CH₂CHCHCH₂* dissociation to CH₂CHCCH₂* + H* at the (101̄5) surface of ruthenium
functional: optB88-vdW//rev-vdW-DF2
remark: not checked against measurements
reaction energy E_rxn, non-interacting separate adsorbates: 0.42 eV

bare W(110) surface, reaction [C2H5O]* + HfCl4 → Cl* + [C2H5O]HfCl3 at a full inhibitor layer of ethanol (bound by EtOH → C2H5O* + ½ H2; 6.7 per nm²), less one molecule per cell,, 1.48 nm² periodic slab model
functional: optB88-vdW//r²SCAN+rVV10
remark: not checked against measurements; the reference layer relaxed to a lower form
reaction energy from the separated reactants to the adsorbed products: -0.95 eV

the reaction AlH2(iPr-amd)* → AlH(iPr-amd)* + H* on Cu(111), iPr-amd: N,N'-diisopropylacetamidinate
functional: RPBE//rev-vdW-DF2
remark: this method puts whole depositions too far uphill
reaction energy E_rxn, non-interacting separate adsorbates: -0.18 eV

amorphous SiO2 with one OH group to six Si (modelled as Si36O75H6), reaction Si-O + H2O → Si-OH + H-O of one molecule with one Si-O bond, at one 1.62 Å bond picked as typical, with the attacked Si bonded to 4 O, and the leaving O to 2 Si at an angle of 131° to the bond
functional: r²SCAN on r²SCAN+rVV10 geometries
remark: the same calculation in r2SCAN+rVV10 missed its lab check on reaction energies; the glass is a bond-switching model
reaction energy ΔE referenced to the isolated molecule and the bare glass, negative if favorable: 0.63 eV

H atom transfer from adsorbed CH₃NCCH₂ to the Al-terminated RuAl(100) surface, leaving CH₂CNCH₂*
functional: rev-vdW-DF2
remark: not checked against measurements
reaction energy E_rxn, non-interacting separate adsorbates: 0.21 eV

the reaction HCHO* → HCO* + H* on Si-terminated MnP-type RhSi(011) (axes b < a < c)
functional: r²SCAN+rVV10//rev-vdW-DF2
remark: not checked against measurements
reaction energy E_rxn, non-interacting separate adsorbates: 0.44 eV

SiHCl₂* dissociation to SiCl₂* + H* at the (110) surface of molybdenum
functional: RPBE//rev-vdW-DF2
remark: not checked against measurements
reaction energy E_rxn, non-interacting separate adsorbates: -0.01 eV

the reaction CH3C* → CH3* + C* on Si-terminated Mo3Si(110)
functional: rev-vdW-DF2
remark: not checked against measurements
reaction energy E_rxn, non-interacting separate adsorbates: 0.78 eV

amorphous SiO2 with 4.1 OH per nm², carrying the product of O-H* + Mo(PhEt)2 → O-Mo(PhEt)(PhEt·H)*, reaction Mo(PhEt)(PhEt·H)* + H2 → Mo(PhEt·H)(H2)* + PhEt (with the co-reactant's H-H bond parted), 1.45 nm² cell
functional: optB88-vdW//r²SCAN+rVV10
remark: not checked against measurements; a structure isn't fully relaxed; one patch of a glass that a learned potential made; the precursor's own reaction is doubtful; the slab has a lower form
overall energy change of reaction from isolated reactants to isolated products: 2.51 eV

surface step RhCl(CO)₂* + B* → Rh(CO)₂* + BCl* on the (211) face of rhodium
functional: r²SCAN+rVV10//rev-vdW-DF2
remark: this method puts whole depositions too far uphill; the slab's lower magnetic state isn't used
reaction energy E_rxn, non-interacting separate adsorbates: 0.16 eV

amorphous Si4O5N2, reaction Si-O + NH3 → Si-NH2 + H-O of one molecule with one Si-O bond, at one 1.61 Å bond picked as typical, with the attacked Si bonded to 3 O and 1 N, and the leaving O to 2 Si at an angle of 149° to the bond
functional: r²SCAN on r²SCAN+rVV10 geometries
remark: the same calculation in r2SCAN+rVV10 missed its lab check on reaction energies; a learned potential made the glass; other bonds change too
reaction energy ΔE referenced to the isolated molecule and the bare glass, negative if favorable: 1.89 eV

reaction ring-C6* → chain-C6* on Al/Rh-terminated RhAl(110), chain-C6: a chain of bare carbon atoms, ring-C6: a ring of bare carbon atoms
functional: r²SCAN+rVV10//rev-vdW-DF2
remark: not checked against measurements
reaction energy E_rxn, non-interacting separate adsorbates: -1.64 eV

tetragonal SrTiO₃(001) (clean, SrO-terminated), etch step *OH + *OH → *O + H2O(g) (H2O forming from OH and a neighbouring OH; once the site has reacted with 2 HCl), in-plane supercell area: 1.21 nm2
functional: RPBE//r²SCAN+rVV10
remark: not checked against measurements; the initial surface may have a lower form
reaction energy with the separated products as the final state: 0.91 eV

amorphous HfO2 with 6.7 OH per nm², reaction O-H* + HfCp(NMe2)3 → O-Hf(C5H5)(NMe2)2* + HNMe2 (HfCp(NMe2)3 = (cyclopentadienyl)tris(dimethylamido)hafnium) at a full inhibitor layer of benzenethiol (bound by PhSH + OH* → C6H5S* + H2O; 4.2 per nm²), less one molecule per cell,, 1.19 nm² cell
functional: rev-vdW-DF2//r²SCAN+rVV10
remark: not checked against measurements; a surface atom is drawn up, over an unknown barrier; one patch of a glass that a learned potential made
reaction energy from the separated reactants to the adsorbed products: -0.50 eV
overall energy change of reaction from isolated reactants to isolated products: -0.10 eV

amorphous Si2N2O with 1.7 NH2, 3.4 OH and 3.4 NH per nm², etch step (*NH)2(*O)Si(OH) + HF(g) + H2O(g) → (*NH)(*O)SiF(OH) + *NH2 + H2O(g) (HF breaking the Si-N back bond, with H2O as the proton's relay), at the Si that starts bonded to O at 1.62, O at 1.66, N at 1.70 and N at 1.73 Å, whose 1.73 Å bond breaks, 1.18 nm² cell
functional: HSE06-D3(BJ)//r²SCAN+rVV10
remark: not checked against measurements; its edge-sharing tetrahedra may be unusually reactive; one patch of a glass that a learned potential made; one site of one small amorphous model; the surface is metastable, as it has a lower form
relative energy of the separated products (separated reactants = 0): -1.00 eV
reaction energy before product desorption (relative to isolated reactants): -1.70 eV
energy required to desorb the volatile reaction product: 0.70 eV

the reaction Ta(NH)Br* → TaBr* + NH* on N-terminated ε-TaN(10-11)
functional: RPBE//rev-vdW-DF2
remark: this method puts whole depositions too far uphill
reaction energy E_rxn, non-interacting separate adsorbates: 0.37 eV

(111) surface of silver carrying 0.9 Cl per nm² on the terrace, etch step *AgCl + *Cl → AgCl2(g) (the Ag is an adatom, and takes Cl from the terrace), in-plane supercell area: 1.15 nm2
functional: r²SCAN+rVV10
remark: not checked against measurements
ΔE_rxn before desorption of the products: 0.00 eV
energy of reaction forming the adsorbed product, lowest-energy structure found: -0.13 eV

NHNH* dissociation to 2 NH* on Ni(111)
functional: rev-vdW-DF2
remark: not checked against measurements
reaction energy E_rxn, non-interacting separate adsorbates: -1.81 eV

H atom transfer from adsorbed CH₃N(CH₃)CH₂CHNCH₃ to the Si-terminated CoSi₂(111) surface, leaving CH₃N(CH₃)CH₂CNCH₃*
functional: optB88-vdW//rev-vdW-DF2
remark: not checked against measurements
reaction energy E_rxn, non-interacting separate adsorbates: -0.20 eV

dissociation of adsorbed CH₂NHC into adsorbed CH₂NC and an adsorbed H atom on Ni-terminated δ-Ni₂Si(100) (axes b < a < c)
functional: rev-vdW-DF2
remark: not checked against measurements
reaction energy E_rxn, non-interacting separate adsorbates: -0.25 eV

CuCl* → Cu* + Cl* on Al-terminated θ-CuAl₂(001)
functional: RPBE//rev-vdW-DF2
remark: this method puts whole depositions too far uphill; the surface itself rearranges
reaction energy E_rxn, non-interacting separate adsorbates: 0.04 eV

TiN(111) ending in a complete oxygen layer at the would-be nitrogen sites, with every third O atom bonded to H, reaction O-H* + Ta(NMe2)5 → O-Ta(NMe2)4* + HNMe2 (Ta(NMe2)5 = pentakis(dimethylamido)tantalum), 0.93 nm² periodic slab model
functional: optB88-vdW//r²SCAN+rVV10
remark: not checked against measurements; crowded by its periodic images
overall energy change of reaction from isolated reactants to isolated products: -1.12 eV

dissociation AlH(acac)* → AlH* + acac* on the Al/Ni-terminated NiAl(110) surface, acac: acetylacetonate
functional: RPBE//rev-vdW-DF2
remark: this method puts whole depositions too far uphill
reaction energy E_rxn, non-interacting separate adsorbates: 1.34 eV

AlN in non-crystalline form, reaction Al-N + NH3 → Al-NH2 + H-N of one molecule with one Al-N bond, one representative bond of length 1.84 Å between the attacked Al (bound to 4 N) and the departing N (bound to 4 Al, at 85°, 126° and 129° to the bond)
functional: r²SCAN on r²SCAN+rVV10 geometries
remark: the same calculation in r2SCAN+rVV10 missed its lab check on reaction energies; a learned potential made the glass; other bonds change too; the search is unsure in glasses with a metal; the attacked bond doesn't fully break; includes a lasting rearrangement of the glass
reaction energy ΔE referenced to the isolated molecule and the bare glass, negative if favorable: 2.20 eV